crystal	system	theory	remark	bond length Mo-O [Å]	shortest bond length Mo-Mo [Å]	longest bond length Mo-Mo [Å]	bond length Mo-In (to the adsorbate) [Å]
Mo(110) with one threefold-site O atom per two top-layer Mo atoms (2×1 periodicity)	surface Mo atom (bonded to O and 10 Mo, and to In of the adsorbate; 1.1 Å below the adsorbate-free surface's top heavy atom) beside reacted InMe3 (split into CH3In (on Mo) and 2 × CH3 (on Mo)), areal coverage of 0.89 per square nanometer	r²SCAN+rVV10	other products may be lower	2.06	2.66	3.23	2.84